| crystal | symmetry | method | Rashba character of the spin texture around the conduction band minimum in HSE06 [%] | Rashba-like share of the spin pattern at the top of the valence band (HSE06 hybrid functional) [%] |
|---|---|---|---|---|
| PbC$_{2}$N$_{2}$H$_{7}$I$_{2}$Br | P1, no. 1 | HSE06 with spin-orbit coupling | 98 | 84 |